We ran LDA on MnPd4Cu3 in P4/mmm and found that its volume per atom is 12.8 A^3/atom.
When Ta3Al in Cmcm is calculated with r2SCAN, the volume per atom is 17.4 A^3/atom.
When KRbBr2F2 in Cmme (2 + 2 superlattice) is calculated with HSE06, the average distance from K to its 5 nearest neighbors is 2.752 Å.
When 2H delafossite CuAlO2 is calculated with r2SCAN, the enthalpy of formation is -2.29 eV/atom.
We ran PET-OMAD-S (machine-learned potential) on Hf2Nb2C2SeS in P-6m2 (1 + 1 superlattice) and found that its enthalpy of formation is -1.11 eV/atom.
When SnS2 in I-42d is calculated with WC, the hole effective mass (harmonic mean over directions) is 0.694 m_e.
When TiCoRhSi in Cmme (1/1 superlattice) is calculated with PET-OMat-S (machine-learned potential), the enthalpy of formation is -0.74 eV/atom.
When FeCo4Pd3 in I4/mmm is calculated with PBEsol+DMFT, the maximum PM-phase persistent d-shell moment is 2.551 Bohr magnetons and the largest instantaneous d-electron local moment is 2.778 Bohr magnetons.
When SrNiCuGe in P63mc is calculated with r2SCAN, the mass per unit volume is 5.959 g cm⁻³, the mean nearest-neighbor separation is 2.561 Å, the cell length a is 4.146 Å, the lattice parameter c is 10.57 Å and the average distance from Ge to its 6 nearest neighbors is 2.428 Å.
We ran HISS on a sheet of CrSCl (parallel-stacked bilayer, Cl on top of Cl) and found that its maximum site-projected spin moment is 3.024 Bohr magnetons.
We ran HSE12s on Y2Ir2AlGa2 in Cm and found that its calculated band gap Eg is 0.00 eV.
We ran PBEsol on Nb2NiPt in Pmm2 (1/1 superlattice) and found that its density of states within about 0.4 eV of the Fermi energy is 0.929 states/eV per atom.
We ran PBEsol on CoMoAs2 in P63/mmc and found that its density of states within about 0.4 eV of the Fermi energy is 0.458 states/eV per atom.
We ran r2SCAN+SOC on Rh6FeIr in P-6m2 (1/1 superlattice) and found that its density of states within about 0.4 eV of the Fermi energy is 1.042 states/eV per atom, its maximum site-projected spin moment is 3.390 Bohr magnetons and its largest single-atom μ_orb (magnitude) is 0.050 Bohr magnetons.
When AgScS2 in I-42d is calculated with HLE17, the calculated band gap Eg is 2.31 eV.
We ran r2SCAN on BaLaCuSe3 in P21/m and found that its hole effective mass (harmonic mean over directions) is 1.358 m_e.